Compound	System	Theory	Remark	Result
dangling bond on a Si atom back-bonded to three O atoms near the interface between nitrided SiO2 and Si(001)	z = 5.9 Å into amorphous SiO2, with z = 0 at interface 1	HSE06 hybrid DFT	one site in one model; one charge is only metastable; this method missed its lab check	vertical level above valence band of Si (charge -1 to 0) 0.48 eV; relaxation energy after the vertical transition (charge -1 to 0) 1.37 eV; mass-weighted displacement ΔQ between the charge states (0/-1) 2.5 amu^½ Å
H interstitial near the Al2O3–Si(001) interface	7.9 Å into the Si from interface 2, the lower (001) face of Si against Al2O3, bonded to 2 Si at charge +1, bonded to 1 Si at charge -1	HSE06 hybrid DFT	one site in one model; a metastable level; this method missed its lab check	vertical level above valence band of Si (charge +1 to 0) 0.89 eV; relaxation energy after the vertical transition (charge +1 to 0) 0.08 eV; vertical level above valence band of Si (charge 0 to +1) 0.75 eV; relaxation energy after the vertical transition (charge 0 to +1) 0.07 eV; mass-weighted displacement ΔQ between the charge states (+1/0) 1.0 amu^½ Å
near-interface N dangling bond back-bonded to two Si for Si4O5N2 on Si(001)	z = 4.5 Å into amorphous Si4O5N2, with z = 0 at interface 2	HSE06 hybrid DFT	one site in one model; one charge is only metastable; this method missed its lab check	vertical level above valence band of Si (charge 0 to -1) 0.80 eV; relaxation energy after the vertical transition (charge 0 to -1) 1.15 eV; mass-weighted displacement ΔQ between the charge states (0/-1) 1.5 amu^½ Å
an N vacancy near the interface of Si3N4 on Si(001)	0.1 Å into the Si from interface 1, at a site bonded to 3 Si	HSE06 hybrid DFT	one site in one model; this method missed its lab check	vertical level above valence band of Si (charge 0 to -1) 1.24 eV; relaxation energy after the vertical transition (charge 0 to -1) 0.43 eV; vertical level above valence band of Si (charge -1 to 0) 0.38 eV; relaxation energy after the vertical transition (charge -1 to 0) 0.42 eV; mass-weighted displacement ΔQ between the charge states (0/-1) 3.0 amu^½ Å
V_O near the HfO2/Si(001) interface	in amorphous HfO2, 2.7 Å from interface 1 (HfO2 on the top Si(001) surface), site bonded to 3 Hf	HSE06 hybrid DFT	one site in one model; one charge is only metastable; this method missed its lab check; includes rebonding	vertical level above valence band of Si (charge 0 to +1) 0.29 eV; relaxation energy after the vertical transition (charge 0 to +1) 0.99 eV; mass-weighted displacement ΔQ between the charge states (+1/0) 15.0 amu^½ Å
Si dangling bond back-bonded to three Si atoms near the interface of a Si(001)/SiO2/La-doped HfO2 stack	bottom interface Si(001)/SiO2, no. 4, 0.7 Å on the Si side	HSE06 hybrid DFT	one site in one model; this method failed its lab check	vertical level above valence band of Si (charge +1 to 0) 0.38 eV; relaxation energy after the vertical transition (charge +1 to 0) 0.24 eV; vertical level above valence band of Si (charge 0 to +1) -0.15 eV; relaxation energy after the vertical transition (charge 0 to +1) 0.30 eV; mass-weighted displacement ΔQ between the charge states (+1/0) 2.5 amu^½ Å
V_N near the Si2N2O/Si(001) interface	0.4 Å into the Si from interface 2, at a site bonded to 3 Si	HSE06 hybrid DFT	one site in one model; one charge is only metastable; this method missed its lab check; includes rebonding	vertical level above valence band of Si (charge 0 to +1) 0.01 eV; relaxation energy after the vertical transition (charge 0 to +1) 1.42 eV; mass-weighted displacement ΔQ between the charge states (+1/0) 6.6 amu^½ Å